Simulation summary

r2SCAN on HSE06 geometries run on monoclinic HfO2 (space group P21/c, #14), F_i-H_i pair, charge +1, spin 1/2, about C1 symmetry, nucleus: Hf with 7 O at 2.04 to 2.24 Å, 4.25 Å from the atom with the most spin (remark: the isotropic part lacks core polarization) finished: isotropic ¹⁷⁷Hf hyperfine coupling a = 11.2 MHz, axial ¹⁷⁷Hf hyperfine coupling b (A∥ = a + 2b) = 2.80 MHz